First-principles data

crystal	space group	system	method	remark	result
Ir2Ni3Cu3Al8	P4mm	neutral Cu vacancy (next to 8 Al, 5 Cu and 1 Ni), 32-atom cell, from the pure elements	HSE06	doubtful: it includes the strain energy of another functional's geometry	formation energy 0.63 eV
Zr2AuZn	P4/mmm, no. 123	neutral antisite zinc on the gold sublattice (Zn_Au), 32-atom cell	HSE06	-	density of states within about 0.4 eV of the Fermi level 0.732 states/eV per atom